Within BLYP, NiSO4·H2O (C2/c) is found to have a spin moment of Ni of 1.60 μB. Experimentally, NiTiO3 (R-3) has an ordered moment of 2.2 μB (trigonal, for Ni, 4.2 K). ilmenite-type nickel titanium trioxide was studied in rev-vdW-DF2, where its spin moment of Ni equals 1.47 μB.